Computed values

Task: estimate the r²SCAN result for Y5Se2S5 (C2/m).
Answer: plasma frequency 2.10 eV, rms Fermi velocity 5.74 ×10⁵ m/s, resistivity times mean free path 66.2 ×10⁻¹⁶ Ω m², lowest plasma frequency 0.84 eV, highest plasma frequency 3.27 eV and resistivity times mean free path along best axis 28.1 ×10⁻¹⁶ Ω m²